gas-phase insertion TaH3Cp2 + SiH2 → TaH2(SiH3)Cp2; ωB97X-D3(BJ); Ta–H distance in the product (broken bond) 3.45 angstrom; MBO of the broken Ta–H bond in the product 0.00; length of the new tantalum–silicon bond in the reaction product 2.58 angstrom; Ta-Si Mayer BO (bond formed, product) 0.92; length of the new silicon–hydrogen bond in the reaction product 1.50 angstrom; Si-H Mayer BO (bond formed, product) 0.93